First-principles data

| Compound | Space group | Functional | Remark | Magnetic moment per atom [μB per atom] |
|---|---|---|---|---|
| Ca₃RhSn₃ | C2/m, No. 12 | DFT-r2SCAN | - | 0.00 |
| Hg4MnIn2Te8 | I-4m2 | r²SCAN+rVV10 | - | 0.00 |
| FeB-type TiSi | - | DFT-r2SCAN | - | 0.00 |
| NbMo | Pm-3m | DFT-r2SCAN | - | 0.00 |
| Cu₃AsSeS₃ | Cm, No. 8 | DFT-r2SCAN | - | 0.00 |
| Ta₁₁V₄ | P4₂/mnm, No. 136 | MS2 | - | 0.00 |
| ScTe | P6₃/mmc, No. 194 | r²SCAN+rVV10 | - | 0.00 |
| Ca4Sb2S | I-42d | r²SCAN+rVV10 | - | 0.00 |
| Co2(AsO4)(OH) | Pnnm | r²SCAN+U | - | 0.00 |
| Sr₄Bi₆O₁₉ | I23, No. 197 | DFT-r2SCAN | - | 0.00 |
| CaSnTeO₆ | P312, No. 149 | DFT-HSE06 | - | 0.00 |
| NpSn₃ | Pm-3m, No. 221 | DFT-r2SCAN | - | 0.00 |
| YIrCu | Imma | r²SCAN+rVV10 | - | 0.00 |
| Sr₂NbO₄Cl | Pbcm, No. 57 | DFT-r2SCAN | - | 0.00 |
| Ir₂Si | Pnma, No. 62 | DFT (LDA) | - | 0.00 |
| Pr3GaO6 | Cmc21 | DFT-r2SCAN | 4f moments left out | 0.00 |